DFT results

1. GaInTlI3 (space group P2_1/m): r2SCAN+rVV10 calculated density 5.98 g/cm^3, formation energy with respect to competing phases 47 meV atom⁻¹, atomisation energy per atom 2.56 eV atom⁻¹
2. GeC3Cl (space group R32): r²SCAN calculated density 2.61 g/cm^3, formation energy with respect to competing phases 20 meV atom⁻¹, atomisation energy per atom 5.85 eV atom⁻¹, DOS at EF 0.03 per eV per atom